Compound & Space group & Theory & Remark & Result \\
\hline
B2Al4PAs5 & Cm & MACE-MPA-0 (machine-learned potential) & - & volume 19.7 Å³/atom \\
HfTiV2O8 & Imm2 & PBE+rVV10L & doubtful: it includes the strain energy of another functional's geometry & energy of formation -2.84 eV/atom \\